Computed values

LuCuSe2 (C2/m) | DFT (r2SCAN) | average of the 9 shortest interatomic distances from the Lu site: 2.978 Å